Simulation summary

Q: What does r2SCAN+rVV10 give for the (001) surface plane of CsSn2Bi2 (#139)?
A: The vacuum work function is 2.30 eV.

Task: estimate the r2SCAN meta-GGA result for the (110) surface plane of In2Te2S (#44).
Answer: surface energy 0.33 J m⁻²

Task: estimate the HSE06 hybrid DFT result for brownmillerite Sr2In2O5.
Answer: calculated Eg^dir 2.36 eV, density 5.75 g/cm³ and formation energy with respect to competing phases 28 meV/atom

Task: estimate the Boltzmann equation in r2SCAN result for Li2Si2O5 (#37).
Answer: Wigner coherence term as a fraction of the total lattice thermal conductivity at room temperature (r2SCAN, Boltzmann transport) 6.70 %, maximum-to-minimum directional phonon thermal conductivity ratio at room temperature from the r²SCAN functional 1.66, r2SCAN phonon thermal conductivity κph in the direction of poorest heat conduction at room temperature 6.69 W m-1 K-1, mean relative phonon linewidth at room temperature (r2SCAN) 1.6 % and lattice thermal conductivity (κxx + κyy + κzz)/3 at room temperature (r2SCAN, BTE) 8.72 W m-1 K-1

Q: What does HSE06, of the electrons alone, at long wavelengths give for BaCaTi2O6 (#38)?
A: The birefringence Δn is 0.086 and the refr. index is 2.191.

Task: estimate the r2SCAN+rVV10 result for Ti2Sn3 (#64).
Answer: cell volume per atom 20.7 Å³/atom

Task: estimate the r2SCAN meta-GGA result for the (131) surface plane of Fe5Ni (#65).
Answer: surface energy 2.42 J m⁻²

Q: What does r2SCAN meta-GGA give for BaPt2Al (#59)?
A: The formation enthalpy is -0.99 eV per atom.

Q: What does DD-RSH-CAM with spin-orbit coupling give for 2H-CuAlO2 (P63/mmc)?
A: The calculated difference between the lowest direct and fundamental band gaps (E_dir − Eg) in DD-RSH-CAM is 0.84 eV.

Task: estimate the Boltzmann equation in r2SCAN result for Ca4ZrN4 (#2).
Answer: Wigner coherence term as a fraction of the total lattice thermal conductivity at room temperature (r2SCAN, Boltzmann transport) 6.57 %, ratio of largest to smallest principal lattice thermal conductivity at room temperature from the phonon Boltzmann equation at the r²SCAN level 1.17, r2SCAN BTE phonon thermal conductivity κph in the direction of poorest heat conduction at room temperature 6.62 W m-1 K-1, average frequency-normalised phonon linewidth at room temperature (Boltzmann transport, r2SCAN) 1.63 %, lattice thermal conductivity (κxx + κyy + κzz)/3 at room temperature (r2SCAN, BTE) 7.16 W m-1 K-1 and direction-averaged κL (r2SCAN, 300 K, 20 nm grains) 3 W m-1 K-1

Task: estimate the r2SCAN meta-GGA result for ZrPdGe (Pnma).
Answer: shear modulus G 83 GPa and Young's modulus (Y) 212 GPa

Task: estimate the Boltzmann equation in PET-MAD, on a structure that the potential relaxed and DFT didn't result for CaAl2SnAs4 (I-42m) (temperature: 300).
Answer: relative weight of the Wigner coherence term in κ_lat at room temperature (BTE with an ML interatomic potential) 2.22 %, four-phonon scattering fraction for heat-carrying phonons at room temperature (BTE, MLIP) 9.4 %, Λ50 at room temperature (phonon BTE, MLIP) 19.5 nm, 300 K lattice thermal conductivity (LTC) along a from the Peierls–Boltzmann equation using a machine-learned potential 4.84 W m-1 K-1, κL along b at room temperature (BTE, MLIP) 4.84 W m-1 K-1 and κL,c(300 K) from MLIP + phonon BTE 3.30 W m-1 K-1

Task: estimate the r2SCAN+rVV10, harmonic result for BaPd2In2 (#11).
Answer: lowest zone-centre optical mode frequency calculated with r2SCAN (negative if imaginary) 38 cm-1, highest zone-centre mode frequency from r²SCAN, neglecting LO–TO splitting 174 cm-1, minimum r2SCAN phonon frequency at cell-doubling zone-boundary points (negative if imaginary) 18 cm-1, r2SCAN imaginary soft-mode frequency (most negative value, 0 if none) 0 cm-1, highest r2SCAN phonon frequency 176 cm-1 and mean vibrational frequency from the r²SCAN functional 102 cm-1

Task: estimate the an optimally tuned hybrid (PBE-based, with a spin-orbit correction) result for CuIn5S8 thiospinel.
Answer: calculated direct–fundamental bandgap difference (optimally tuned hybrid functional) 0.09 eV

Q: What does r2SCAN+rVV10 give for the (110) surface plane of AlSb2Te (#123)?
A: The surface energy is 0.42 J m⁻².

Q: What does r2SCAN+rVV10 give for Sr2TeCl2 (#164)?
A: The bulk modulus K is 38 GPa.